According to r²SCAN+rVV10, polar orthorhombic (Pca21) Hf0.5Zr0.5O2 with La on 6.25% of the cation sites and Ta on 6.25% of the cation sites ((001) film at 0% biaxial strain, one quasi-random Hf14Zr14La2Ta2O64 cell, lowest unconstrained path found for polarization reversal in 32 formula units) has a volume per cation site (TS) of 34.13 Å3 and a theoretical band gap E_g (at the transition state) of 4.3 eV.
According to r²SCAN+rVV10, wurtzite-structure GaN containing 8.33 at.% zinc and 8.33 at.% titanium relative to total cations ((0001)-oriented film at +2% biaxial strain, single Ga40Zn4Ti4N48 special quasirandom structure, lowest unconstrained polarization-switching path found for 48 formula units) has a volume per cation site (TS) of 23.81 Å3, a saddle-point c/a ratio of 1.588 and a theoretical band gap E_g (at the transition state) of 1.9 eV.
At the r²SCAN+rVV10 level, Ti-doped polar orthorhombic Hf0.5Zr0.5O2 (Pca2₁) with Ti on 12.5% of cation sites ((001) thin film under -2% biaxial strain, one quasirandom Hf14Zr14Ti4O64 supercell) shows a V/N_cation of 32.01 Å3, a mean anion polar displacement (fluorite reference) of 0.305 angstrom and an in-plane film stress, averaged over the two in-plane directions (tensile > 0) of -9.4 GPa.
According to r²SCAN+rVV10, Al0.75Sc0.25N in the flat-layer P6_3/mmc-type hexagonal structure (planarity imposed), cation sites 6.25% occupied by Hf and 2.08% vacant for charge neutrality (epitaxial constraint: wurtzite-phase (0001), biaxial strain +2%, single quasirandom configuration, Al32Sc12Hf3N48) has a V/N_cation of 21.25 Å3, a c-to-a ratio of 1.318 and an in-plane film stress, averaged over the two in-plane directions (tensile > 0) of -10.7 GPa.
According to r²SCAN+rVV10, Y- and H-doped o-HfO2 (Pca2₁), Y on 3.12% of cation sites and H on 1.56% of anion sites (zero stress, one Hf31YO63H SQS supercell, best unconstrained minimum-energy path found for switching 32 f.u.) has a volume per cation site (TS) of 32.99 Å3 and a theoretical band gap E_g (at the transition state) of 4.8 eV.
According to r²SCAN+rVV10, monoclinic (P21/c) ZrO2 with Sn on 6.25% of the cation sites (clamped to the polar phase's (111) plane at 0% biaxial strain, in its own lowest orientation, one quasi-random Zr30Sn2O64 cell) (remark: the monoclinic phase is strongly distorted) has a V/N_cation of 35.57 Å3 and an in-plane film stress, averaged over the two in-plane directions (tensile > 0) of 2.5 GPa.
At the r²SCAN+rVV10 level, Cd-doped wurtzite ZnO with Cd on 25% of cation sites ((0001) thin film under -3% biaxial strain, one quasirandom Zn36Cd12O48 supercell) shows a V/N_cation of 24.63 Å3, a c-to-a ratio of 1.704, an average internal structural parameter u of 0.3651 and an in-plane film stress, averaged over the two in-plane directions (tensile > 0) of -5.4 GPa.
At the r²SCAN+rVV10 level, (Mg, Ti) co-doped layered hexagonal AlN with 8.33% Mg and 8.33% Ti on the cation sites, layers held flat (epitaxial constraint: wurtzite-phase (0001), biaxial strain -1%, single quasirandom configuration, Al40Mg4Ti4N48) shows a V/N_cation of 18.73 Å3, a c-to-a ratio of 1.430 and an in-plane film stress, averaged over the two in-plane directions (tensile > 0) of -38.6 GPa.
According to r²SCAN+rVV10, polar o-HfO2 co-doped on the cation sublattice with Y (9.38%) and V (9.38%) (0 GPa, Hf26Y3V3O64 quasirandom supercell, single configuration) has a V/N_cation of 33.70 Å3 and a mean anion polar displacement (fluorite reference) of 0.206 angstrom.
At the r²SCAN+rVV10 level, polar orthorhombic (Pca21) Hf0.5Zr0.5O2 with Sc on 12.5% of the cation sites and compensating vacancies on 3.12% of the O sites ((001) film at 0% biaxial strain, one quasi-random Hf14Zr14Sc4O62 cell, uniform polarization reversal through the tetragonal structure) shows a volume per cation site (TS) of 33.37 Å3 and a theoretical band gap E_g (at the transition state) of 4.3 eV.
At the r²SCAN+rVV10 level, the P21/c monoclinic phase of ZrO2 with Sc dopants at 12.5% of cation sites and charge-neutralizing O vacancies at 3.12% of sites (in-plane lattice fixed to the polar phase's (111) plane at +2% biaxial strain, most stable orientation of this phase, one Zr28Sc4O62 special quasirandom structure) shows a V/N_cation of 33.99 Å3 and an in-plane film stress, averaged over the two in-plane directions (tensile > 0) of -1.6 GPa.
According to r²SCAN+rVV10, polar orthorhombic (Pca21) Hf0.5Zr0.5O2 with N on 3.12% of the anion sites and compensating vacancies on 1.56% of the O sites ((001) film at -2% biaxial strain, one quasi-random Hf16Zr16O61N2 cell, uniform polarization reversal with the polar and spacer layers swapping roles) has a volume per cation site (TS) of 32.70 Å3 and a theoretical band gap E_g (at the transition state) of 3.5 eV.
According to r²SCAN+rVV10, polar o-Hf0.5Zr0.5O2 co-doped on the cation sublattice with La (3.12%) and P (3.12%) (σ = 0, Hf15Zr15LaPO64 SQS (one configuration), homogeneous P reversal through P4_2/nmc) has a volume per cation site (TS) of 34.13 Å3 and a theoretical band gap E_g (at the transition state) of 4.5 eV.
At the r²SCAN+rVV10 level, wurtzite-structure AlN containing 16.7 at.% zinc and 16.7 at.% titanium relative to total cations ((0001) film, 0% biaxial strain, Al32Zn8Ti8N48 SQS cell, homogeneous polarization switching via the h-BN-like structure) shows a volume per cation site (TS) of 19.54 Å3, a saddle-point c/a ratio of 1.425 and a theoretical band gap E_g (at the transition state) of 0.5 eV.
According to r²SCAN+rVV10, polar orthorhombic (Pca21) Hf0.5Zr0.5O2 with Er on 6.25% of the cation sites and compensating vacancies on 1.56% of the O sites ((001) film at +2% biaxial strain, one quasi-random Hf15Zr15Er2O63 cell, uniform polarization reversal with the polar and spacer layers swapping roles) (remark: 4f levels left out) has a volume per cation site (TS) of 35.06 Å3 and a theoretical band gap E_g (at the transition state) of 3.8 eV.
According to r²SCAN+rVV10, vacancy-compensated Ho-doped Pca2₁ HfO2, Ho on 12.5% of cation sites and vacancies on 3.12% of O sites (zero stress, one Hf28Ho4O62 SQS supercell, best unconstrained minimum-energy path found for switching 32 f.u.) (remark: 4f levels left out) has a volume per cation site (TS) of 33.81 Å3 and a theoretical band gap E_g (at the transition state) of 4.5 eV.